Computed values

CaLa2N2 (space group Immm) by r²SCAN => magnitude of the La quadrupole coupling constant 54.5 MHz, frequency of the uppermost La NQR line 11.5 MHz, electric field gradient Vzz at N -0.81 ×10²¹ V/m², asymmetry parameter of the electric field gradient at N 0.73, magnitude of the N quadrupole coupling constant 0.400 MHz, frequency of the uppermost N NQR line 0.373 MHz
Sc3MgRu2 (space group P4/mmm) by r²SCAN => magnitude of the Ru quadrupole coupling constant 35.1 MHz, frequency of the uppermost Ru NQR line 10.5 MHz